## amorphous InGaZnO4 of low density (4.75 g/cm³), Zn atom (bonded to 4 O; 3.29 Å from the defect) at interstitial H (charge -1; as H on metal; nearest metals Ga at 1.6 Å, In at 2.9 Å, Zn at 2.9 Å, In at 3.1 Å and Zn at 3.1 Å)
LAK on r2SCAN geometries results
remark: such values missed their lab check; a learned potential made the glass; the structure isn't a minimum in HSE06; usually not the lowest form at this charge; includes a lasting rearrangement of the glass
⁶⁷Zn C_Q: 27.6 MHz